r²SCAN+rVV10 gives a top Al atom (originally bonded to 6 F) carrying 2 THF on (01-12) surface of α-AlF₃ at its hexacoordinate site (surface area of 1.92 nm² per cell) (remark: a state may be metastable) an Al Bader charge of 2.64 e, a total Bader charge on the ligands of 0.11 e, a displacement of the Al atom toward the vacuum of 1.68 angstrom, a minimum bond length of the Al atom to the surface of 1.79 angstrom and a number of surface bonds retained by the Al atom of 4.
DFT-r2SCAN predicts that an Al-for-Zn substitution (AlZn) in Zn₃MgSe₄ [P-43m] (ordered phase of the alloy) has a QTAIM charge of the Al atom with the defect in the +1 charge state of 2.25 e.